[DFT (r2SCAN)] Nb2B3 in Cmcm: EPC constant λ = 0.41, relative contribution of the three lowest phonon branches to λ = 21 %, SC transition temperature (Tc) = 0.80 K, Tc (anisotropic) = 0.95 K, McMillan superconducting critical temperature = 0.93 K, Allen-Dynes superconducting critical temperature = 0.94 K
[DFT (r2SCAN)] CdGeN2 in I-42d, 300 K: phonon thermal conductivity along the a axis = 28 W m-1 K-1, b-direction phonon thermal conductivity kph = 28 W m-1 K-1, phonon thermal conductivity parallel to c = 25 W m-1 K-1
[DFT (r2SCAN)] Cs4Mg3H10 in Cmce, 300 K: lattice thermal conductivity κL = 2.0 W m-1 K-1, lattice thermal conductivity without isotope scattering = 2.0 W m-1 K-1, lattice thermal conductivity including grain-boundary scattering (100 nm grains) = 1.3 W m-1 K-1, phononic thermal diffusivity = 1.5 mm²/s, CV per unit volume = 1.34 MJ/(m³ K), heat-capacity-weighted anharmonic linewidth (% of frequency) = 3.5
[hybrid DFT (HSE06)] Rb2MnS2 in Ibam: optical dielectric constant = 3.55, real part of the refractive index = 1.89, refractive index anisotropy (Δn) = 0.150, R (below Eg) = 0.094, electronic contribution to the polarizability = 15.8 Å³ per formula unit